Relaxed structures from a DFT study of the gas-phase oxidative addition RuCl4 + N2H4 → Ru(NH2)2Cl4

They can include metastable forms and fragments. Learned potentials proposed many of the starting structures.

A free molecule (4 Cl, 4 H, 2 N and 1 Ru atoms, triplet), relaxed in ωB97X-D3(BJ):
11
pbc="F F F"
Ru 0.187 0.106 -0.026
Cl 0.909 -1.549 -1.453
Cl -0.495 1.656 1.533
Cl 0.777 1.703 -1.463
Cl -1.203 -1.438 0.978
N 1.665 -0.215 1.015
H 1.793 0.233 1.922
H 2.319 -0.968 0.801
N -1.639 0.192 -0.977
H -2.418 0.735 -0.61
H -1.895 -0.455 -1.721

A free molecule (4 Cl, 4 H, 2 N and 1 Ru atoms, singlet), relaxed in ωB97X-D3(BJ):
11
pbc="F F F"
Ru -0.037 0.153 -0.19
Cl 0.359 -1.593 -1.633
Cl -0.604 1.817 1.293
Cl 1.402 1.472 -1.253
Cl -0.684 -1.397 1.404
N 1.611 -0.372 0.963
H 1.796 0.052 1.87
H 2.152 -1.215 0.783
N -1.655 0.361 -0.965
H -2.351 1.001 -0.587
H -1.989 -0.279 -1.685

An intermediate (4 Cl, 4 H, 2 N and 1 Ru atoms, singlet), relaxed in ωB97X-D3(BJ):
11
pbc="F F F"
Ru -0.896 -0.216 0.384
Cl -2.667 1.05 0.066
Cl -1.269 -1.997 1.621
Cl -1.213 -1.382 -1.622
Cl -0.158 1.054 2.207
N 0.556 0.78 -0.652
H 0.525 0.726 -1.668
H 0.915 1.639 -0.242
N 1.093 -0.385 -0.053
H 1.364 -1.092 -0.733
H 1.752 -0.179 0.694
